DFT results

| Crystal | Space group | System | Functional | Remark | Result |
|---|---|---|---|---|---|
| single Ge atom on bare low-quartz SiO2(0001) whose surface is closed by siloxane bridges | - | - | transition-state theory on rev-vdW-DF2 with r2SCAN+rVV10's prefactor | the same calculation in r2SCAN+rVV10 missed its lab check on barriers; the prefactor is assumed, and may be tenfold off | hopping rate per path in the second easiest direction at 25 °C 4.4e+09 s⁻¹; hopping rate per path in the second easiest direction at 100 °C 1.6e+10 s⁻¹; hopping rate per path in the second easiest direction at 250 °C 6.9e+10 s⁻¹ |
| cleavage of the Si–O bond of Si(OH)F2-OH by F⁻ in water | - | extra explicit waters: 3, etchant: 1 M, mechanism: associative | PBE0-D3(BJ)/SMD//B3LYP-D4 | this method missed its lab check; in ωB97M-V/SMD it lies below a neighboring minimum, so is no barrier from that side | Gibbs free energy of TS2 (2 H transfers) relative to the separated reactants at 25 °C 57.0 kJ/mol; Gibbs energy ΔG at 25 °C of transition state 3 (silicon–oxygen bond cleavage accompanied by hydrogen transfer) referenced to infinitely separated reactants 61.2 kJ/mol |
| mixed adlayer of H2S, SH and H on sphalerite-structure ZnS(110), formed by adsorbing one molecule per top-layer Zn and dissociating a third of the molecules | - | band of the S-H stretch of hydrogen-bonded SH2 bonded to Zn (the lower in wavenumber of 2 such; one mode per cell) at the reacting site after the step S-H* + SiMe3(NMe2) → S-SiMe3* + HNMe2, 1.2 nm² surface cell | r2SCAN+rVV10 | not checked against measurements; the product may have lower forms | IR intensity per cell with the field normal to the surface 0.8 km/mol |
| Hf | P63/mmc | C bound to a monovacancy, C with 6 neighboring Hf, incl. vacancy formation, μ_C from diamond | RPBE on rescaled r2SCAN geometries | not checked against measurements; a site further from the vacancy may bind it more | solution energy without ZPE correction 0.43 eV |
| the reaction 5 HfN(s) + Hf(N(CH3)2)3Cp(g) → 2 Hf3N4(s) + 21/4 C(s) + 23/4 CH4(g) | - | - | rev-vdW-DF2 | this method missed its lab check, putting depositions too far uphill | ΔE_elec of reaction -6.93 eV; Gibbs free energy change at 200 °C for gaseous reactants and products each at 1 bar -9.89 eV; Gibbs free energy change at 300 °C for gaseous reactants and products each at 1 bar -10.41 eV; Gibbs free energy change at 400 °C for gaseous reactants and products each at 1 bar -10.92 eV |
| 4H-SiC | P63mc | Rh on C's site, 4H polytype, quasi-cubic (k) C site, charge -1, Rh relaxed off the site, no free-carrier scattering, 1e20 defects/cm³, averaged over directions | r2SCAN + T-matrix and Boltzmann transport | this method missed its lab check on dopants that give free carriers; the defect's scattering is probably a little low | κ_lat at 300 K with boundary scattering (L = 20 nm) 22.9 W/mK; κ_lat at 300 K with boundary scattering (L = 100 nm) 44.0 W/mK; κ_lat at 300 K with boundary scattering (L = 1000 nm) 68.6 W/mK |
| amorphous Ga-Zn-O with Ga:Zn = 1:2 | - | O atom (neighbours Ga at 1.88 Å (which has 5 O), Zn at 1.97 Å (4 O), Zn at 1.98 Å (3 O), Zn at 1.98 Å (3 O); 2.61 Å from the defect) at an O vacancy (charge 0; the missing O was bonded to 1 Ga and 2 Zn; nearest metals Ga at 1.5 Å, Zn at 1.5 Å, Zn at 2.1 Å, Ga at 3.2 Å and Zn at 3.4 Å) | r2SCAN ΔSCF | not checked against measurements; a learned potential made the glass | ΔBE(O 1s) relative to the O mean in the defect-free film -0.03 eV |
| tetragonal GeO2 | - | manganese atom occupying a germanium lattice site (Mn_Ge), net magnetization 3 μB (q = 0), 4 μB (q = -1) | DD-r2SCAN + one-dimensional multiphonon theory with HSE06 coupling | such values missed their lab check badly, and real capture can be far faster | electron capture cross section by direct multiphonon emission at 300 K for the defect in charge state 0 2.9e-17 cm² |
| bare GaP(110) | - | etch step (*P)2(*PH)GaBr → the surface without it + GaBr(g) (GaBr leaving; once the site has reacted with 1 HBr), 1.25 nm² cell | HSE06-D3(BJ)//r2SCAN+rVV10 | not checked against measurements; it's only for a move to another site | reaction energy to the adsorbed products, before desorption 2.12 eV |
| 2H-WSe2 (P63/mmc) substitutionally doped with antimony to 3.2×10²⁰ cm⁻³ (1% of the selenium sites) | - | periodically doped bulk layered solid, neutral dopants, cell held at the pristine r2SCAN+rVV10 size and shape, no spin-orbit interaction | TASK on r2SCAN+rVV10 geometries | not checked against measurements | doping-induced valence band edge shift (aligned at the host cores) 0.040 eV; unfolded spectral weight of the valence band maximum 97 %; Sb-projected weight of the valence-band edge 1.7 %; CBM shift upon doping, with host-core alignment 0.008 eV; unfolded spectral weight of the conduction band minimum 99 %; Sb contribution to the conduction band minimum 0.2 % |
| initially bare Nb(110), after adsorbing 13.0 O per nm² | - | removal of one surface atom as NbO2(g), 0.92 nm² cell | RPBE//r2SCAN+rVV10 | not checked against measurements; an upper bound | energy of removal at the most favourable site found, using surface ligands where any are needed 5.91 eV |
| amorphous InGaZnO_x (In/Ga/Zn molar ratio 1/3/6) | - | O atom (bonded to 2 In and 1 Ga; 1.69 Å from the defect) at interstitial H (charge -1; as a hydroxyl; nearest metals Ga at 2.5 Å, Zn at 2.7 Å, Ga at 2.8 Å, Zn at 2.9 Å and In at 2.9 Å) | DFT-r2SCAN | not checked against measurements; a learned potential made the glass; metals trap two of the electrons, and in HSE06 such forms are almost never as stable as charge +1; includes a lasting rearrangement of the glass; without the cell's charged background, about 0.2 eV higher per unit of positive charge; with the core hole its sign may differ | initial-state ΔBE(O 1s) vs. the O mean in the defect-free film -0.55 eV; O 1s binding energy shift in the initial-state approximation, relative to the same atom without the defect -0.03 eV |
| bare WC(0001), ending in W | - | ordered monolayer of the amine C10H6F17N (R-NH2 → RNH2*, R = 1H,1H,2H,2H-perfluorodecyl), 2.73 molecules per nm², 1 per cell | optB88-vdW on rev-vdW-DF2 geometries | not checked against measurements | SAM formation energy per molecule vs the unfunctionalized surface and gas-phase precursor (negative if exothermic) -2.37 eV |
| Pt(111)-(2×2)-O (θ = 1/4, fcc sites) | - | C atom (in C5H4N; bonded to H and 2 C; 3.1 Å above the adsorbate-free surface's top heavy atom; one of 2 alike) of reacted pyridine (split into C5H4N (on O and Pt) and H (on Pt)), surface concentration Γ = 0.94 nm⁻² | r2SCAN ΔSCF on r2SCAN+rVV10 geometries | its lab check passed, but had no case like this; other products may be lower | C 1s core-level binding energy (CLBE, Fermi-level reference, aligned to one measured peak) 283.84 eV |
| amorphous InGaZnO_x (In/Ga/Zn molar ratio 1/3/2) | - | O atom (bonded to 2 In and 2 Zn; 2.96 Å from the defect) at an O vacancy (charge 0; the missing O was bonded to 1 In and 2 Ga; nearest metals Ga at 1.6 Å, Ga at 1.8 Å, In at 2.5 Å, Ga at 3.0 Å and Zn at 3.2 Å) | HSE06 on r2SCAN geometries | such values missed their lab check; a learned potential made the glass | C_Q(¹⁷O) -2.51 MHz |
| GaSb | - | interstitial hydrogen atom neighboring a silicon atom occupying an antimony lattice site (H_i–Si_Sb), charge 0, C3v symmetry, local vibrational mode: the 3rd highest of 4, 2-fold degenerate | RPBE at r2SCAN's lattice | - | harmonic mode frequency ω (64-site supercell, Brillouin zone sampled at one point) 357 cm-1 |